Si(110), with one H on each top Si atom versus amorphous SiO2 with 4.1 OH per nm², initial uptake of SiCl4 with no inhibitor, precursor at 10 Pa
functional: transition-state theory on rev-vdW-DF2//r²SCAN+rVV10 (no better than guessing on published processes)
remark: this method missed its lab check on sticking probabilities; first steps on ideal surfaces, not a film's selectivity; one patch of a glass that a learned potential made; the limits are for a further step that takes 1 s or no time; the reference surface relaxed to a lower form; the slab has a lower form; this approach missed its lab check on selectivity
lower limit of log10 of the uptake rate on H-terminated Si(110) over that on SiO2 (400 °C): -12.4
lower limit of log10 of the uptake rate on H-terminated Si(110) over that on SiO2 (500 °C): -10.7
lower limit of log10 of the uptake rate on H-terminated Si(110) over that on SiO2 (600 °C): -9.3
upper limit of log10 of the uptake rate on H-terminated Si(110) over that on SiO2 (400 °C): -6.5
upper limit of log10 of the uptake rate on H-terminated Si(110) over that on SiO2 (500 °C): -5.6
upper limit of log10 of the uptake rate on H-terminated Si(110) over that on SiO2 (600 °C): -4.9